marcasite-type OsSb₂(010)/hexagonal MoSe₂(0001) stack
functional: r2SCAN+rVV10 with HSE06 band edges
VBO (OsSb₂ − MoSe₂): -0.198 eV
CBO (OsSb₂ − MoSe₂): -0.715 eV